{"compound": "amorphous InGaZnO4 (cooled at 3 K/ps)", "system": "O atom (bonded to 1 In, 1 Ga and 1 Zn; 3.47 Å from the defect) at interstitial H (charge -1; as a hydroxyl; nearest metals Ga at 2.4 Å, Ga at 2.5 Å, Zn at 2.5 Å, Ga at 2.6 Å and In at 2.7 Å)", "method": "r2SCAN meta-GGA", "remark": "not checked against measurements; a learned potential made the glass; metals trap two of the electrons, and in HSE06 such forms are almost never as stable as charge +1; includes a lasting rearrangement of the glass; without the cell's charged background, about 0.2 eV higher per unit of positive charge; with the core hole its sign may differ", "initial-state O 1s binding-energy shift (relative to its element's mean in the defect-free film) [eV]": -0.21, "initial-state O 1s binding-energy shift (relative to the same atom without the defect) [eV]": 0.05}